Simulation summary

Within WC, GaScBa$_2$O$_4$F$_2$ (I4/mmm) (+1% biaxial strain parallel to (110)) (remark: doubtful) is found to have a directionally averaged hole effective mass (harmonic mean) of 1.099 m_0.